Crystal & Space group & Functional & Effective mass of the hole polaron [m_0] \\
\hline
tetragonal Cu$_2$ZnSnS$_4$ & P$\bar{4}$2c, tetragonal & DFT-r2SCAN & 0.72 \\
rhombohedral SrCaS$_2$ & R$\bar{3}$m, rhombohedral & r²SCAN+rVV10 and r²SCAN & 1.4 \\
monoclinic BiTeO$_4$ & C2, monoclinic & DFT-r2SCAN & 4.0 \\
monoclinic Ho$_2$S$_3$ & P2$_1$/m, monoclinic & DFT-r2SCAN & 1.5 \\